Computed values

Formula	Space group	Functional	Theoretical E_gap [eV]
C8H6F3NO	P-1	DFT-HSE06	4.5
O7 P2 Pb1 Rb2	C2/c	DFT-HSE06	5.8
Cu2 K2 Pu1 Se4	C2/m	DFT-HSE06	0.6
MgMn2O4	Cc	DFT-HSE06	2.2